DFT results

At the r²SCAN level, Al₈EuFe₄ (space group I4/mmm) shows an average interband ε₂ between 800 and 2500 nm of 35.
According to r²SCAN, Ge₂Ir₃P₂ (space group P2₁/c) has an Ir 5d orbital occupancy per atom of 7.9, a band center ε_5d − EF of occupied Ir states of -3.75 eV, a Ge 4s orbital occupancy per atom of 1.5, a band center ε_4s − EF of occupied Ge states of -8.89 eV, a Ge 4p orbital occupancy per atom of 2.6 and a band center ε_4p − EF of occupied Ge states of -3.82 eV.
At the r²SCAN level, rubidium hexafluorophosphate (space group R-3m) shows an energy above hull (E_hull) of 6 meV per atom, a cohesive energy of 4.20 eV/atom and a calculated density of 3.24 g/cc.
According to r²SCAN, Zn2AlO2N (space group Cmc21) has a compression modulus of 164 GPa.